Simulation summary

Mo(110) with no preadsorbed species, band of the rock of CH3 bonded to Si (mixed with the rock of CH3 bonded to Mo and Si; the lower in wavenumber of 2 such; one mode per cell) at the reacting site before the step F* + SiMe3* → SiMe3F (earlier: SiMe3F dissociates at its bond to F), 1.1 nm² cell by rev-vdW-DF2 (remark: not checked against measurements) => IR band intensity per simulation cell (electric field along the surface normal) 0.5 km/mol
α-Al2O3, N_O-Ge_Al pair, charge -1, spin 1/2, about C1 symmetry, nucleus: Al with 6 O at 1.84 to 2.00 Å, 3.42 Å from the atom with the most spin by r2SCAN on HSE06 geometries (remark: this charge is never the stable one; the isotropic part lacks core polarization) => a_iso(²⁷Al) 13.8 MHz, b(²⁷Al) = (A_∥ − A_iso)/2 1.20 MHz
(-111) face of monoclinic-phase ZrO2 hydroxylated to 2.3 terminal and 2.3 bridging OH nm⁻² with 2.3 coadsorbed H2O nm⁻², C atom (in C2H6Ga; bonded to 3 H and Ga; one of 2 alike) of the adsorbed product of the step O-H* + GaMe3 → O-GaMe2* + CH4, coverage 0.75 per nm² by r2SCAN on r2SCAN+rVV10 geometries (remark: the product may have lower forms) => ground-state Bader charge of C -0.35 e, Bader charge of C with the core hole (hole charge included) -1.20 e, gain in QTAIM electron population of the adsorbate due to the core hole (exaggerates the charge transfer) 0.12, spread of initial-state C 1s binding-energy shifts over like sites (maximum minus minimum) 0.23 eV
P-doped wurtzite GaN (2.08% anion substitution), stress-free, Ga48PN47 cell, lowest unconstrained path found for polarization reversal in 48 formula units by r2SCAN+rVV10 (remark: not checked against measurements) => barrier height for polarization switching 117.0 meV per formula unit
the reaction Si3H8* → SiH3SiHSiH3* + H* on Co/Si-terminated CoSi(100) precovered with 4.3 PF3 per nm², 1.17 nm² cell by harmonic transition-state theory on optB88-vdW//rev-vdW-DF2 (remark: the same calculation in rev-vdW-DF2 missed its lab check on clean surfaces' barriers; an adsorbate has partly split; further bonds break past the saddle) => log10 of the site-normalized backward rate constant in s⁻¹ at unit coverages, 300 °C 5.0
α-cristobalite SiO2(101) with 4.9 single silanols per nm², reaction Ge-O-H* + SiMe3(NMe2) → Ge-O-SiMe3* + HNMe2 (next cycle's ligand exchange; following O-H* + GeCl4 → O-GeCl3* + HCl and then O-GeCl3* + H2O → O-GeCl2(OH)* + HCl and then O-GeCl2(OH)* + H2O → O-GeCl(OH)2* + HCl and then O-GeCl(OH)2* + H2O → O-Ge(OH)3* + HCl; the grafted Ge is bonded to one O of the surface), 1.63 nm² cell by HSE06-D3(BJ)//r2SCAN+rVV10 with a CCSD(T) cluster correction (remark: r2SCAN+rVV10 missed its lab check on barriers) => E_a (from the adsorbed state) 0.60 eV, relative energy of the TS (separated reactants = 0) -0.40 eV, reverse energy barrier from the product state before desorption 0.98 eV
ordered Hf0.5Zr0.5O2 (Pc, No. 7), Sc_Hf, net spin 1 μB at charge 0 and 0 μB at charge -1 by DFT (r2SCAN) (remark: the same atoms are lower as another defect) => mass-weighted displacement ΔQ between charge states 0 and -1 2.11 amu^½ Å, largest atomic displacement between the 0 and -1 charge states 0.12 Å
non-crystalline In–Ga–Zn oxide with [In]:[Ga]:[Zn] = 5:1:6, Zn atom (bonded to 4 O at 1.91 to 2.01 Å) (the higher in coupling of 2 such), defect-free, quenched sample 7 by HSE06 on r2SCAN geometries (remark: such values missed their lab check; a learned potential made the glass) => nuclear quadrupole coupling constant C_Q of ⁶⁷Zn 21.2 MHz
amorphous In-Ga-Zn oxide (In:Ga:Zn = 5:1:3), O atom (bonded to 2 In and 2 Zn; 3.73 Å from the defect) at an O vacancy (charge +2; the missing O was bonded to 2 In and 2 Zn; nearest metals In at 2.3 Å, In at 2.5 Å, Zn at 2.5 Å, Zn at 2.7 Å and Zn at 2.8 Å) by DFT (r2SCAN) (remark: not checked against measurements; a learned potential made the glass; includes a lasting rearrangement of the glass; without the cell's charged background, about 0.2 eV higher per unit of positive charge; with the core hole its sign may differ) => initial-state contribution to the O 1s binding energy shift from the average over O atoms in the defect-free film 0.23 eV, change in the atom's initial-state O 1s binding energy on introducing the defect 0.34 eV
Si(100)-(2×1) passivated with one Br per dimer atom (two per dimer), etch step (*Si)2SiBr2 + Br2(g) → (*Si)SiBr3 + *SiBr (Br2 breaking the Si-Si back bond; once the site has reacted with 1 Br2), 1.18 nm² cell by HSE06-D3(BJ)//r2SCAN+rVV10 with a ωB97M-V cluster correction (remark: not checked against measurements; a ligand bridges two atoms, which the equation doesn't show; includes the strain of a crowded layer; one ligand starts as a bridge to another atom; other bonds change too) => E(product) − E(separated reactants) -1.56 eV
H-terminated 4H-SiC(11-20), reaction CH4(g) + H* → CH3* + H2(g) (exchange with a surface group; the two bonds swap partners) at a surface Si atom, 1.07 nm² cell by r2SCAN+rVV10 (remark: not checked against measurements) => E_a (from the adsorbed state) 3.48 eV, relative energy of the TS (separated reactants = 0) 3.36 eV, reverse energy barrier from the product state before desorption 3.10 eV, overall barrier for reaction and desorption, taken as the largest uphill energy difference from any earlier to any later state 3.48 eV
the aqueous cleavage of the Ge-Ge bond of Ge(GeH3)(OH)F-GeH3 (a cluster model of germanium) by F⁻, 3 further explicit waters, etchant at 1 mol/L, associative path by ωB97M-V/C-PCM//B3LYP-D4 (remark: this method missed its lab check; ωB97M-V's barriers for Ge and SiGe are far above those from measured etch rates) => activation free energy at 25 °C (largest rise from the reactants or any earlier minimum) 116.5 kJ/mol, log10 of the Eyring rate constant per bond (s⁻¹) at 25 °C and 1 M etchant -7.6
V2N (P-31m, No. 162), vacancy-mediated lithium diffusion, on V's site, paired with a vacancy of V by DFT (r2SCAN) (remark: a structure wasn't relaxed in its final electronic state) => Bader charge of Li in the lowest-energy configuration 0.85 e, Li magnetic moment in the lowest-energy configuration 0 Bohr magnetons, relaxation volume in the lowest-energy state -4.0 Å^3, nearest lithium-nitrogen separation in the lowest-energy state 1.96 Å
the reaction Ru(dmpd)2* → Ru(CH3C(CH)CHC(CH2)CH3)(dmpd)* + H* on Ru(10-15) precovered with 5.9 CO per nm², 1.69 nm² cell, dmpd: 2,4-dimethylpentadienyl by r2SCAN+rVV10//rev-vdW-DF2 (remark: the same calculation in rev-vdW-DF2 missed its lab check on clean surfaces' barriers; it binds differently on the clean surface; the top lies below the separated reactants or products) => E_TS(covered) − E_TS(clean), both relative to the gas phase 1.14 eV
Si2N2O (Cmc21), S migration by the interstitial mechanism, path: the lowest for long-range travel along one line, charge -2 by DFT (r2SCAN) (remark: it may have changed its form; not checked against measurements) => migration energy at -2% biaxial strain in the (001) plane 0.956 eV, migration barrier E_m, uniaxially stressed along [100] to -1% strain 0.930 eV
amorphous In-Ga oxide (In:Ga = 3:1), In atom (bonded to 6 O; 2.49 Å from the defect) at interstitial H (charge +1; as a hydroxyl; nearest metals Ga at 2.5 Å, In at 2.5 Å, In at 2.6 Å, In at 2.6 Å and In at 3.1 Å) by DFT (r2SCAN) (remark: not checked against measurements; a learned potential made the glass; without the cell's charged background, about 0.2 eV higher per unit of positive charge; with the core hole its sign may differ) => initial-state contribution to the In 1s binding energy shift from the average over In atoms in the defect-free film -0.06 eV, change in the atom's initial-state In 1s binding energy on introducing the defect 0.09 eV